First-principles data

Q: What does DFT (PBE) give for the point defect Au$_{Cu}$ in Al$_2$Cu [P$\bar{3}$m1, #164] (under +2% of biaxial strain in the (0001) plane ({111} on the underlying cubic axes), 1 in 9)?
A: The average DOS within approximately ±0.4 eV of the Fermi level is 0.292 states/eV per atom.

Q: What does optB88-vdW give for I substituting for S in NbWS2Se2 [P-6m2] (1 in 8)?
A: The average DOS within approximately ±0.4 eV of the Fermi level is 0.419 states/eV per atom.

Task: estimate the rev-vdW-DF2 result for the point defect Ge$_{Al}$ (site 1 of 3) in NiAl$_5$ [C2/m, #12] (under +4.5% of biaxial strain in the (001) plane ({111} on the underlying cubic axes), 5% Ge).
Answer: average DOS within approximately ±0.4 eV of the Fermi level 0.408 states/eV per atom

Task: estimate the r2SCAN+rVV10 result for the neutral point defect Pt$_{Ni}$ (next to 1 Co, 4 Fe and 7 Pt) in Fe$_3$CoPt$_5$Ni$_3$ [P2/m, #10] (24-atom cell).
Answer: average DOS within approximately ±0.4 eV of the Fermi level 0.539 states/eV per atom, spin polarization near the Fermi level -41.06 %, cell spin magnetic moment 32.7 Bohr magnetons and maximum local spin moment 3.463 Bohr magnetons

Q: What does DFT (PBE) give for Pd3PtGeSi3 [Pm] (remark: doubtful: the average over energy may be far from the value at the Fermi level itself, and can even change the other way)?
A: The average DOS within approximately ±0.4 eV of the Fermi level is 0.280 states/eV per atom.

Task: estimate the PBE+D3(BJ) result for HfTiSe$_2$Te$_2$ [P3m1, #156] (remark: doubtful).
Answer: average DOS within approximately ±0.4 eV of the Fermi level 0.342 states/eV per atom

Task: estimate the r2SCAN+rVV10 result for a neutral Mo-on-Cu antisite in WMoCuAl5 [P4/mmm] (32-atom cell).
Answer: average DOS within approximately ±0.4 eV of the Fermi level 0.305 states/eV per atom

Q: What does DFT (PBEsol) give for the neutral point defect Al$_{Ru}$ (next to 8 Al, 3 Cu and 3 Ru) in RuCuAl$_2$ [Cmmm, #65] (32-atom cell)?
A: The average DOS within approximately ±0.4 eV of the Fermi level is 0.302 states/eV per atom.

Q: What does BLYP give for CoNi2Cu3 [P3m1]?
A: The average DOS within approximately ±0.4 eV of the Fermi level is 0.844 states/eV per atom, the spin polarization near the Fermi level is -46.31 % and the maximum local spin moment is 1.661 Bohr magnetons.

Task: estimate the optB86b-vdW result for the point defect Sc$_{Zr}$ in ZrTa$_2$C$_3$ [P$\bar{3}$m1, #164] (1 in 4).
Answer: average DOS within approximately ±0.4 eV of the Fermi level 0.280 states/eV per atom

Q: What does DFT (PBE) give for a neutral Al interstitial in BaAl4 [I4/mmm] (25-atom cell)?
A: The average DOS within approximately ±0.4 eV of the Fermi level is 0.354 states/eV per atom.

Task: estimate the DFT (r2SCAN) result for the neutral point defect V$_{Ge}$ in Sn$_3$Ge [P$\bar{4}$m2, #115] (under -1.6% of biaxial strain in the (001) plane, 32-atom cell).
Answer: average DOS within approximately ±0.4 eV of the Fermi level 0.286 states/eV per atom